- N4UW (P4/mmm), biaxially strained by +1.5% in the (001) plane, cell otherwise fixed: hybrid DFT (HSE06) density of states within about 0.2 eV of the Fermi level 0.134 states/eV per atom, energy relative to the unstrained cell 12.05 meV/atom, mean in-plane stress, positive in tension 11.69 GPa
- AgAu2CuIn2 (P3m1): DFT (PBEsol) density of states within about 0.2 eV of the Fermi level 0.258 states/eV per atom
- ordered Hf0.2Zr0.8Zn (P4/mmm): HSEsol+SOC density of states within about 0.2 eV of the Fermi level 0.186 states/eV per atom
- CeGaO3 (cerium gallate) (R-3c): DFT (PBEsol) density of states within about 0.2 eV of the Fermi level 1.873 states/eV per atom, spin polarisation near the Fermi level 99.99 %, largest spin moment on one atom 0.972 μB
- Nb2S3Se3Ta (P3m1): DFT-LDA density of states within about 0.2 eV of the Fermi level 0.623 states/eV per atom
- FeNiP (P-62m), fixed FeNiAs cell: TPSS density of states within about 0.2 eV of the Fermi level 0.885 states/eV per atom, spin polarisation near the Fermi level -35.64 %, largest spin moment on one atom 2.243 μB
- La3Zn2N3P2 (I4/mmm): DFT (PBEsol) density of states within about 0.2 eV of the Fermi level 0.411 states/eV per atom
- HfTa3 (Fm-3m): DFT-LDA density of states within about 0.2 eV of the Fermi level 1.508 states/eV per atom, mean Fermi velocity 4.932 10⁵ m/s
- HfNi2Si2 (I4/mmm), uniaxially strained by +0.75% along [100]: DFT (PBEsol) density of states within about 0.2 eV of the Fermi level 0.514 states/eV per atom, energy relative to the unstrained cell 0.369 meV/atom, uniaxial stress, positive in tension 1.318 GPa
- ordered Fe3Sn0.5Si0.5 (P4/mmm), spin polarisation off: DFT (r2SCAN) (remark: doubtful: it relaxed to a cell whose proportions differ from the given one's by over 8%) density of states within about 0.2 eV of the Fermi level 1.825 states/eV per atom
- GaTaY (P4/nmm): DFT (r2SCAN) density of states within about 0.2 eV of the Fermi level 0.484 states/eV per atom
- AuPb2Pt (P-3m1): hybrid DFT (HSE06) density of states within about 0.2 eV of the Fermi level 0.389 states/eV per atom, mean Fermi velocity 9.844 10⁵ m/s